compound  symmetry  system  method  remark  result
PdAl2  Fm-3m  Ti dopant on an Al site (Ti_Al), 1 out of 32  optB88-vdW  doubtful  density of states N(E) averaged over approximately EF ± 0.4 eV 0.394 states/eV per atom
PtAu2Cu3  C2/m  neutral Cu-on-Pt antisite defect (Cu_Pt), 36 atoms per supercell  r2SCAN+D3(BJ)-ATM  -  density of states N(E) averaged over approximately EF ± 0.4 eV 0.273 states/eV per atom
Sc4Pt2CuZn  R-3m  (11-20) face, 4.6 Å slab  HISS  -  density of states N(E) averaged over approximately EF ± 0.2 eV 0.602 states/eV per atom
L12 TiCo3  Pm-3m  Zr substituting for Ti, 1 in 8  r²SCAN  doubtful  lattice constant a 3.607 Å; average bond length at the dopant site (12 nearest neighbors) 2.617 Å; relative change in volume per atom 1.547 %
SrMo6PS7  P1  close dopant pair  HSE06  doubtful: it includes the strain energy of another functional's geometry  defect pairing energy (negative when pairing is favourable) -1.245 eV
La3Co2Ga3  C2/m  (010) face, 6.5 Å slab  PBEsol  -  work function Φ 3.4 eV
BaAg2BSe4  I-42m  C dopant on a B site (C_B), 1 out of 4  HSE06  -  density of states N(E) averaged over approximately EF ± 0.4 eV 0.270 states/eV per atom
WMoS3Se  P-3m1  I dopant on a Se site (I_Se), 1 out of 6  SCAN+rVV10  doubtful: the moment doesn't fit the electron count, so bands are partly filled on this k-mesh  net spin magnetisation per cell 0.629 μ_B; highest spin moment of any atom 0.148 μ_B
Hf2AlGe4  P-4m2  -  r2SCAN-L  doubtful: it includes the strain energy of another functional's geometry  formation energy per atom -0.3 eV per atom
WMoCu2Al8  P312  neutral B at an interstitial site (B_i), 36 atoms per supercell  r²SCAN  -  density of states N(E) averaged over approximately EF ± 0.4 eV 0.460 states/eV per atom
InAl4PAs4  Imm2  neutral P-on-In antisite, 50-atom cell, from the pure elements  LDA  doubtful: it includes the strain energy of another functional's geometry  formation enthalpy 2.0 eV
YMgZn11  P1  two solute atoms far from each other  HSE06  doubtful: it includes the strain energy of another functional's geometry  defect pairing energy (negative when pairing is favourable) -0.016 eV
InAl2N3  R3  neutral Al vacancy (V_Al) (site 2 of 2), 24 atoms per supercell, pure elements as reference  MACE-MPA-0 (machine-learned potential)  -  formation enthalpy 8.8 eV
Sb2Se2Te  R-3m  Ga dopant on a Sb site (Ga_Sb), 1 out of 26  PBEsol  -  calculated width of the largest electronic gap close to EF 0.468 eV; calculated HOMO-LUMO gap 0.468 eV
SnGe2  Cmcm  (001) face, H-passivated thin film, t = 6.9 Å  PBEsol  -  density of states N(E) averaged over approximately EF ± 0.2 eV 0.044 states/eV per atom
LaYAgCu  F-43m  -  PBEsol  -  incompressibility 67 GPa
Ta2WN3  P3  neutral Ta vacancy (V_Ta) (6-fold site), 36 atoms per supercell  vdW-DF3-opt1  -  density of states N(E) averaged over approximately EF ± 0.4 eV 0.222 states/eV per atom
WRuCuNi  Pmmm  -  PBEsol  -  transverse elastic wave velocity in the polycrystal 2.699 km/s; elastic-constant Debye temperature TD 386.9 K
Ru4IrNi2  P3m1  Mn substituting for Ni (site 4 of 4), 25% Mn  HSE12  -  density of states N(E) averaged over approximately EF ± 0.4 eV 0.566 states/eV per atom
Cs2NiBr5  I4mm  -  HSE06  doubtful: it includes the strain energy of another functional's geometry  formation energy per atom -1.3 eV per atom
tetragonal Pt3Al  P4/mbm  Au dopant on an Al site (Au_Al), 1 out of 8  r²SCAN  -  ΔE_sub 3.8 eV
La4Br5Cl  C2/m  (010) face, 4.0 Å slab  WC  -  EA 1.9 eV
VSnO4  I41md  (110) surface, 13.9 Å film  PBEsol  doubtful  E_surf 0.8 J m⁻²
CdZn4O5  I-4  (100) face, 7.3 Å slab  HSE06  -  mean nearest-neighbour distance 1.931 Å; film thickness t from the outermost nuclear positions 6.722 Å; shortest interatomic distance 1.866 Å